{"formula": "neptunium monoxide (NpO)", "sg": "Fm-3m", "xc": "PBEsol", "polycrystalline Poisson's ratio ν (Hill average)": 0.277, "longitudinal wave velocity of the polycrystalline aggregate [km s⁻¹]": 4.731, "vt (polycrystal) [km s⁻¹]": 2.630, "Debye temperature from elastic constants [K]": 364.3}